Crystal & Symmetry & System & Method & Remark & Result \\
\hline
reaction Ir(MeCp)(chd)* + O* → Ir(cyclo[CH2CHCHCHCHCH])(MeCp)* + OH* on Ir(100) & - & chd: 1,3-cyclohexadiene & harmonic transition-state theory on r2SCAN+rVV10//rev-vdW-DF2 & the same calculation in rev-vdW-DF2 missed its lab check on barriers; an adsorbate's ring lies on the surface, and has nearly left its metal; DFT didn't follow the whole path & log10 of the forward rate constant in s⁻¹ (200 °C, per site at unit coverages) 8.2; log10 of the forward rate constant in s⁻¹ (300 °C, per site at unit coverages) 8.9; log10 of the forward rate constant in s⁻¹ (400 °C, per site at unit coverages) 9.4 \\
cubic indium sesquioxide & - & Al-Mg pair ($\mathrm{Al_{In}}$–$\mathrm{Mg_{In}}$), charge 0, spin 1/2, on the In site with 6 O at a mean 2.18 Å and the In site with 6 O at a mean 2.19 Å, about C1 symmetry, nucleus: In with 6 O at 2.10 to 2.26 Å, 3.93 Å from the atom with the most spin & HSE06 & a lower, rearranged state exists; the isotropic part lacks core polarization & principal ¹¹⁵In hyperfine value (smallest in size) -30.4 MHz; principal ¹¹⁵In hyperfine value (middle in size) -30.9 MHz; principal ¹¹⁵In hyperfine value (largest in size) -31.4 MHz \\
HfO2 & Pca21 & Ti on Hf's site, charge -2, spin 1, about C1 symmetry, nucleus: Hf with 7 O at 2.06 to 2.23 Å, 3.38 Å from the atom with the most spin & PBEsol on HSE06 geometries & hardly checked against measurements for such a metal; the electron may be partly the host's own; the isotropic part lacks core polarization & isotropic ¹⁷⁷Hf hyperfine coupling a 4.25 MHz; axial ¹⁷⁷Hf hyperfine coupling b (A∥ = a + 2b) -0.30 MHz \\
reaction of BBr$_{3}$ with PH$_{3}$ to form BBr$_{2}$PH$_{2}$ and HBr in the gas phase & - & - & CCSD(T)//ωB97X-D3(BJ) & - & reaction enthalpy at 298 K 45.0 kJ/mol \\